K$_2$CdSnBi$_2$ intermetallic in P3m1 was studied in HISS, where its cell volume per atom equals 41 Å^3/atom. Within HSE06 hybrid DFT, Pb$_4$CdS$_5$ (lead cadmium sulfide) in R$\bar{3}$m is found to have a computed lowest direct bandgap of 0.974 eV.